{"formula": "Rb2AgCoCl6", "sg": "P-3m1", "xc": "WC", "formation energy [eV per atom]": -1.31}
{"formula": "BaMgAuSiGe", "sg": "C222_1", "xc": "OFR2", "remark": "doubtful: it includes the strain energy of another functional's geometry", "energy of mixing from BaMgAuSi2 and BaMgAuGe2 in the I-4m2 structure [meV/atom]": -3.488}
{"formula": "HfTiSi", "sg": "Pnma", "case": "(010) surface, 3.6 Å film", "xc": "optB88-vdW", "density of states within about 0.2 eV of the Fermi level [states/eV per atom]": 1.774}
{"formula": "ScBiFe2O6", "sg": "Amm2", "case": "neutral vacant O site (next to 2 Fe and 1 Sc), 30-atom cell", "xc": "HSE06", "remark": "not the ground state", "computed widest gap near the Fermi level [eV]": 2.363, "computed gap between filled and empty levels [eV]": 2.363, "net spin moment of the cell [μB]": 28, "largest spin moment on one atom [μB]": 3.956}
{"formula": "gamma2-Mn5Al8", "case": "Pd substituting for Al (next to 9 Al and 3 Mn), 1 in 16", "xc": "r²SCAN", "remark": "doubtful: the run may have ended in a false, metastable or unconverged electronic or spin state", "net spin moment of the cell [μB]": 29.38}
{"formula": "Ba2SrAg6", "sg": "P6/mmm", "xc": "PET-OMat-S (machine-learned potential)", "formation energy [eV per atom]": -0.30}
{"formula": "Cs2Ga3(101)", "sg": "I4/mmm", "case": "11.6 Å film", "xc": "r²SCAN+SOC", "remark": "doubtful: it includes the strain energy of another functional's geometry", "surface energy [J/m²]": 0.15}
{"formula": "Zr3CoPtNiAl3", "sg": "P3", "xc": "optB88-vdW", "remark": "doubtful: the average over energy may be far from the value at the Fermi level itself, and can even change the other way", "density of states within about 0.4 eV of the Fermi level [states/eV per atom]": 0.493}
{"formula": "Mg2Sn2GeO8(100)", "sg": "C2/m", "case": "10.0 Å film", "xc": "MACE-MPA-0 (machine-learned potential)", "surface energy [J/m²]": 0.72}
{"formula": "NiTeO2", "sg": "P1", "case": "Au substituting for Ni (4-fold site), 1 in 8", "xc": "CAM-B3LYP", "computed widest gap near the Fermi level [eV]": 3.256, "computed gap between filled and empty levels [eV]": 3.256, "net spin moment of the cell [μB]": 1, "largest spin moment on one atom [μB]": 1.637}
{"formula": "RbNiBr3 (rubidium nickel tribromide)", "sg": "P6_3/mmc", "case": "(11-20) surface plane, 14.5 Å film", "xc": "PBEsol", "remark": "not the ground state", "largest spin moment on one atom [μB]": 1.370}
{"formula": "TaWMo3S10", "sg": "Cm", "case": "sheet, 2 layers", "xc": "r²SCAN", "work function [eV]": 5.94}
{"formula": "ScZr2Co(100)", "sg": "Pnma", "case": "6.2 Å film", "xc": "PBEsol", "surface energy [J/m²]": 1.92}
{"formula": "La2IrPd", "sg": "Fm-3m", "xc": "r²SCAN+SOC", "computed band gap [eV]": 0.00}
{"formula": "In2Sb4Se4Te5", "case": "Ge substituting for Sb (site 2 of 4) in a sheet, 1 in 8", "xc": "r²SCAN", "remark": "doubtful: the cells may differ in a second way, such as a distortion that only some of them made, so their differences needn't come from the stated change", "computed widest gap near the Fermi level [eV]": 0.669}
{"formula": "ScPt5Zn4", "sg": "P4/mmm", "xc": "r²SCAN+SOC", "density of states within about 0.2 eV of the Fermi level [states/eV per atom]": 0.294}
{"formula": "Ag2ZnF5", "sg": "Cmcm", "xc": "SevenNet-l3i5 (machine-learned potential)", "volume [Å³ per atom]": 16.4}
{"formula": "CsKZnSn", "sg": "Ama2", "xc": "r²SCAN", "formation energy [eV per atom]": -0.24}
{"formula": "SrMoF6(110)", "sg": "I4/m", "case": "13.0 Å film", "xc": "AM05", "remark": "doubtful: the average over energy may be far from the value at the Fermi level itself, and can even change the other way", "density of states within about 0.2 eV of the Fermi level [states/eV per atom]": 0.839}
{"formula": "Zr2Sn", "sg": "Pnma", "xc": "WC", "density of states within about 0.4 eV of the Fermi level [states/eV per atom]": 0.895}
{"formula": "SrPdIn4", "sg": "Cmcm", "xc": "r²SCAN+SOC", "formation energy [eV per atom]": -0.55}
{"formula": "LaIrAuAl5(100)", "sg": "Imm2", "case": "10.3 Å film", "xc": "r²SCAN", "mean distance to the nearest neighbour [Å]": 2.560, "distance between the film's outermost nuclei [Å]": 8.425, "shortest distance between two atoms [Å]": 2.374}
{"formula": "BaAu2GaGe", "sg": "P4/nmm", "xc": "PET-OMat-S (machine-learned potential)", "shear modulus (Hill average) [GPa]": 20.76, "Young's modulus (Hill average) [GPa]": 55.79, "elastic constant C11 [GPa]": 92.29, "elastic constant C12 [GPa]": 29.27, "elastic constant C13 [GPa]": 53.52, "elastic constant C33 [GPa]": 80.89}
{"formula": "Hf3ZrBi2P2(11-20)", "sg": "P3m1", "case": "3.8 Å film", "xc": "r²SCAN", "work function [eV]": 4.45}